Computed values

r2SCAN gives the 119Sn Mössbauer spectrum of Sr2LaRh4Sn3 (P-4m2) a mean isomer shift against CaSnO3 or SnO2 of 1.76 mm/s. r2SCAN predicts that the 119Sn nuclear gamma resonance (NGR) spectrum of Sr3Ga2Sn4 (C2/m) has a mean isomer shift against CaSnO3 or SnO2 of 2.04 mm/s. r2SCAN predicts that the 119Sn nuclear gamma resonance (NGR) spectrum of CaRhPdSn2 (P4/nmm) has a mean isomer shift against CaSnO3 or SnO2 of 1.75 mm/s. r2SCAN gives the 119Sn Mössbauer spectrum of SrCo2Sn8 (Cccm) a mean isomer shift against CaSnO3 or SnO2 of 2.27 mm/s. r2SCAN predicts that the 119Sn nuclear gamma resonance (NGR) spectrum of La4YSn3 (I4/mcm) has a mean isomer shift against CaSnO3 or SnO2 of 1.83 mm/s. r2SCAN gives the 119Sn Mössbauer spectrum of HfZrSn4 (Amm2) a mean isomer shift against CaSnO3 or SnO2 of 1.97 mm/s. r2SCAN gives the 119Sn Mössbauer spectrum of SrZn2Sn2 (P21/m) a mean isomer shift against CaSnO3 or SnO2 of 2.02 mm/s. r2SCAN predicts that the 119Sn nuclear gamma resonance (NGR) spectrum of Ti12CuSn3 (Pmmm) has a mean isomer shift against CaSnO3 or SnO2 of 1.52 mm/s. r2SCAN predicts that the 119Sn nuclear gamma resonance (NGR) spectrum of Sr2Pd4InSn3 (P-4m2) has a mean isomer shift against CaSnO3 or SnO2 of 1.83 mm/s. r²SCAN+rVV10 gives the 119Sn Mössbauer spectrum of RbSnS4 (P21/c) a mean isomer shift against CaSnO3 or SnO2 of 1.27 mm/s. r2SCAN gives the 119Sn nuclear gamma resonance (NGR) spectrum of Zr3Cu4Sn6 (I4/mmm) a mean isomer shift against CaSnO3 or SnO2 of 1.76 mm/s. r2SCAN gives the 119Sn nuclear gamma resonance (NGR) spectrum of Au5Sn6 (C2/m) a mean isomer shift against CaSnO3 or SnO2 of 2.48 mm/s. r2SCAN gives the 119Sn nuclear gamma resonance (NGR) spectrum of Ca2Pd3Sn4 (Cmce) a mean isomer shift against CaSnO3 or SnO2 of 1.93 mm/s. r²SCAN+rVV10 gives the 119Sn nuclear gamma resonance (NGR) spectrum of Sr3Sn2N2 (P21/m) a mean isomer shift against CaSnO3 or SnO2 of 2.02 mm/s. r2SCAN gives the 119Sn Mössbauer spectrum of Y2PdSn6 (Cmmm) a mean isomer shift against CaSnO3 or SnO2 of 2.11 mm/s. r2SCAN predicts that the 119Sn Mössbauer spectrum of Cu4Sn7S16 (R3m) has a mean isomer shift against CaSnO3 or SnO2 of 1.29 mm/s.